amorphous HfO2 with 6.7 OH per nm², surface Hf atom (bonded to 6 O, and to N of the adsorbate; 3.2 Å below the adsorbate-free surface's top heavy atom) beside intact adsorbed SiH2(NMe2)2, coverage 0.84 per nm²; HSE06 ΔSCF on r²SCAN+rVV10 geometries (remark: its lab check passed, but had no case like this; one small patch, and a learned potential made the glass; its calibration, in a metal, may not carry over; less sure for a transition metal in a compound); BE(Hf 4f7/2) relative to E_vac of the surface prior to adsorption (single-line experimental calibration): 20.82 eV